DFT results

Formula	Space group	Case	Theory	Remark	Result
CdO2Zn	I-42d	at 12 GPa	HSE	-	calculated min. direct gap 1.543 eV
Au2MgSe4	I41/a	-	GGA-PBEsol	-	formation energy -0.38 eV/atom
CsHSn	P21/m	-	vdW-DF-C09	-	formation energy -0.39 eV/atom
AlC2InZr4	P-6m2	-	GGA-PBEsol	without LO-TO splitting	highest Γ-point phonon frequency 585 cm^-1